We ran HSE on bismuth selenide (C2/m) and found that its computed smallest direct gap is 0.88 eV. In experiments on Bi2Se3 (rhombohedral, R-3m), the band gap is 0.3 eV (single crystal).

When Ga₂O₆Sr₃ (R3c) is calculated with HSEsol, the computed smallest direct gap is 4.69 eV, the computed band gap including spin-orbit coupling is 4.69 eV, the ρ_calc is 4.83 g/cm³ and the decomposition energy (negative if stable) is 19 meV/atom.